Computed values

| Crystal | Symmetry | Functional | Remark | Energy of mixing from KRb3Cl4F4 and KRb3Br4F4 in the Amm2 structure [meV/atom] |
|---|---|---|---|---|
| KRb3Br2Cl2F4 | Amm2 | r²SCAN+D3(BJ)-ATM | doubtful: it includes the strain energy of another functional's geometry | -5.994 |